Calculated properties

Compound, Case, Method, Remark, Result
H₂O₂/Pt(111) adsorption system, -, detailed balance with unit sticking on optB88-vdW//rev-vdW-DF2, "the same calculation in rev-vdW-DF2 missed its lab check on binding energies; some starts fell apart, so it may be short-lived", log10 k_des (s⁻¹) at 200 °C 10.4; log10 k_des (s⁻¹) at 300 °C 11.2; log10 k_des (s⁻¹) at 400 °C 11.7
Al(CH₃CH(CH₂)CH₃)2Br adsorbed on Al-terminated D0₂₃-ZrAl₃(110), -, detailed balance with unit sticking on optB88-vdW//rev-vdW-DF2, "the same calculation in rev-vdW-DF2 missed its lab check on binding energies; some starts fell apart, so it may be short-lived", log10 k_des (s⁻¹) at 200 °C 0.8; log10 k_des (s⁻¹) at 300 °C 4.0; log10 k_des (s⁻¹) at 400 °C 6.1
C5H6 adsorbate on the aluminum-terminated Ni₂Al₃ (101̄1) surface, -, detailed balance with unit sticking on RPBE//rev-vdW-DF2, the same calculation in rev-vdW-DF2 missed its lab check on binding energies, log10 k_des (s⁻¹) at 200 °C 7.6; log10 k_des (s⁻¹) at 300 °C 9.4; log10 k_des (s⁻¹) at 400 °C 10.6
adsorbed Al(Me-amd)(C₂H₅)₂ on the aluminum-terminated (100) face of RuAl, "Me-amd: N,N'-dimethylacetamidinate", detailed balance with unit sticking on optB88-vdW//rev-vdW-DF2, the same calculation in rev-vdW-DF2 missed its lab check on binding energies, log10 k_des (s⁻¹) at 200 °C 1.7